According to PBEsol, AuCuSn₂ (space group P3̄m1) has a stiffness matrix element C13 of 63.66 GPa, a stiffness matrix element C33 of 175.5 GPa and a stiffness matrix element C44 of 43.57 GPa.
According to PBEsol, MgInAlO₄ (space group R3m) has a stiffness matrix element C13 of 115.3 GPa, a stiffness matrix element C33 of 268.0 GPa, a stiffness matrix element C44 of 69.84 GPa, a Poisson's ratio from the Hill-averaged bulk and shear moduli of 0.322, a longitudinal sound velocity v_l (polycrystalline) of 7.262 km/s and a transverse acoustic velocity v_T in polycrystalline form of 3.717 km/s.
At the PBE level, B₂PN (space group P4̄m2) shows a stiffness matrix element C13 of 108.4 GPa, a stiffness matrix element C33 of 492.2 GPa, a stiffness matrix element C44 of 239.3 GPa, a Poisson's ratio from the Hill-averaged bulk and shear moduli of 0.139 and a Vickers hardness (empirical model) of 31.77 GPa.
According to rev-vdW-DF2, SnZnSSe (space group R3m) has a stiffness matrix element C13 of 11.49 GPa, a stiffness matrix element C33 of 28.51 GPa, a stiffness matrix element C44 of 4.45 GPa and a Poisson's ratio from the Hill-averaged bulk and shear moduli of 0.306.
At the PBEsol level, TiMoN₂ (space group P6̄m2) shows a stiffness matrix element C13 of 146.1 GPa, a stiffness matrix element C33 of 762.8 GPa and a stiffness matrix element C44 of 222.2 GPa.
At the PBEsol level, ordered GaP₀.₆As₀.₄ (space group R3m) shows a stiffness matrix element C13 of 36.90 GPa, a stiffness matrix element C33 of 162.3 GPa, a stiffness matrix element C44 of 43.40 GPa, a Poisson's ratio from the Hill-averaged bulk and shear moduli of 0.242, a Vickers hardness (empirical model) of 7.419 GPa and a longitudinal sound velocity v_l (polycrystalline) of 5.565 km/s.
According to PBE+D3(BJ), ordered Cd₀.₅Hg₀.₅I₂ (space group P4̄m2) has a stiffness matrix element C13 of 10.94 GPa, a stiffness matrix element C33 of 16.01 GPa and a stiffness matrix element C44 of 6.98 GPa.
According to PBE, Al3PAs2 (space group P3m1) has a stiffness matrix element C13 of 36.13 GPa, a stiffness matrix element C33 of 144.3 GPa, a stiffness matrix element C44 of 37.02 GPa, a Poisson's ratio from the Hill-averaged bulk and shear moduli of 0.257, a Vickers hardness (empirical model) of 6.331 GPa and a longitudinal sound velocity v_l (polycrystalline) of 6.329 km/s.
According to PBE, InGaAlP₃ (space group P3m1) has a stiffness matrix element C13 of 36.23 GPa, a stiffness matrix element C33 of 148.3 GPa and a stiffness matrix element C44 of 36.70 GPa.
According to PBEsol, InAl₂P₂As (space group P3m1) has a stiffness matrix element C13 of 41.38 GPa, a stiffness matrix element C33 of 143.9 GPa and a stiffness matrix element C44 of 33.94 GPa.
According to PBEsol, ordered Mg₀.₂Cd₀.₆Zn₀.₂Te (space group R3m) has a stiffness matrix element C13 of 27.96 GPa, a stiffness matrix element C33 of 70.79 GPa, a stiffness matrix element C44 of 12.43 GPa, a Poisson's ratio from the Hill-averaged bulk and shear moduli of 0.343, a longitudinal sound velocity v_l (polycrystalline) of 3.361 km/s and a transverse acoustic velocity v_T in polycrystalline form of 1.644 km/s.
At the PBE+D3(BJ) level, ordered W₀.₂₅Mo₀.₇₅S₂ (space group P6̄m2) shows a stiffness matrix element C13 of 11.03 GPa, a stiffness matrix element C33 of 64.62 GPa and a stiffness matrix element C44 of 21.03 GPa.
According to PBEsol, CdSnSb2 (space group P3m1) has a stiffness matrix element C13 of 25.04 GPa, a stiffness matrix element C33 of 69.66 GPa, a stiffness matrix element C44 of 10.42 GPa, a Poisson's ratio from the Hill-averaged bulk and shear moduli of 0.379, a longitudinal sound velocity v_l (polycrystalline) of 3.127 km/s and a transverse acoustic velocity v_T in polycrystalline form of 1.381 km/s.
According to PBEsol, Ti₂AuCu (space group P4mm) has a stiffness matrix element C13 of 126.4 GPa, a stiffness matrix element C33 of 228.3 GPa, a stiffness matrix element C44 of 97.31 GPa, a Poisson's ratio from the Hill-averaged bulk and shear moduli of 0.303, a longitudinal sound velocity v_l (polycrystalline) of 5.039 km/s and a transverse acoustic velocity v_T in polycrystalline form of 2.679 km/s.
At the PBE+D3(BJ) level, Ga3P3H2 (space group R3m) shows a stiffness matrix element C13 of 11.72 GPa, a stiffness matrix element C33 of 37.88 GPa, a stiffness matrix element C44 of 28.93 GPa and a Poisson's ratio from the Hill-averaged bulk and shear moduli of 0.168.
According to PBE, ordered Mg₀.₅Zn₀.₅Se (space group P3m1) has a stiffness matrix element C13 of 31.96 GPa, a stiffness matrix element C33 of 88.66 GPa and a stiffness matrix element C44 of 16.39 GPa.